LaPt3Al2 (Cmcm), neutral La vacancy, 24-atom cell by HISS => DOS within ~0.4 eV of E_F 0.302 states/eV per atom
Ba2MnZn2As2O2 (I4/mmm) by DFT (PBEsol) => DOS within ~0.4 eV of E_F 0.298 states/eV per atom, spin polarization near the Fermi level -62.56 %, largest on-site spin moment 3.872 μB